| crystal | symmetry | case | method | remark | result |
|---|---|---|---|---|---|
| Pd7Cu4Ga | #164 | point defect Pt_Pd (next to 6 Cu and 8 Pd), site fraction 1/21 | r2SCAN+SOC | doubtful: the average over energy may be far from the value at the Fermi level itself, and can even change the other way | electronic DOS in a window of about ±0.4 eV centered on the Fermi energy 0.583 states/eV per atom |
| 1T-SiTe2 | #164 | - | HISS | - | electronic DOS in a window of about ±0.4 eV centered on the Fermi energy 0.277 states/eV per atom |
| CaLa6Te8 | I4/mmm | neutral La vacancy, 30-atom cell | r2SCAN+SOC | doubtful | electronic DOS in a window of about ±0.4 eV centered on the Fermi energy 0.328 states/eV per atom |
| TaCu2 | #191 | point defect Zr_Ta, site fraction 1/12 | DFT (PBEsol) | - | electronic DOS in a window of about ±0.4 eV centered on the Fermi energy 0.310 states/eV per atom |
| Zr3PdCu2Al3 | #157 | neutral point defect Zr_Al, cell size N_atoms = 27 | HISS | - | electronic DOS in a window of about ±0.4 eV centered on the Fermi energy 0.364 states/eV per atom |
| MgHfAgZn | #216 | - | DFT (PBEsol) | doubtful | electronic DOS in a window of about ±0.4 eV centered on the Fermi energy 0.379 states/eV per atom |
| HfFe4Al | #216 | point defect W_Hf, site fraction 1/4 | MN15-L | - | electronic DOS in a window of about ±0.4 eV centered on the Fermi energy 0.696 states/eV per atom; spin polarization near E_F -36.95 %; net spin magnetization integrated over the cell 33.22 μ_B; maximum local spin moment 2.604 μ_B |
| RhZnSb | #216 | neutral point defect V_Zn, cell size N_atoms = 24 | r2SCAN+rVV10+SOC | - | electronic DOS in a window of about ±0.4 eV centered on the Fermi energy 0.526 states/eV per atom |
| L12 NbRu3 | - | - | optB88-vdW | - | electronic DOS in a window of about ±0.4 eV centered on the Fermi energy 1.115 states/eV per atom |
| Ti5NbRu6 | #71 | - | DFT (r2SCAN) | - | electronic DOS in a window of about ±0.4 eV centered on the Fermi energy 0.404 states/eV per atom |
| Sn3Ge11 | #160 | point defect Al_Sn (site 2 of 3), site fraction 1/9 | DFT-LDA | - | electronic DOS in a window of about ±0.4 eV centered on the Fermi energy 0.111 states/eV per atom |
| Ti4AuC2As | P-6m2 | neutral C vacancy, 32-atom cell | DFT (r2SCAN) | - | electronic DOS in a window of about ±0.4 eV centered on the Fermi energy 0.639 states/eV per atom |